{"formula": "Ba₂NiSn₆", "sg": "Amm2", "xc": "r2SCAN", "bulk modulus K [GPa]": 44}
{"formula": "AgInSe₄Sn", "sg": "I-4", "xc": "r²SCAN+rVV10", "bulk modulus K [GPa]": 33}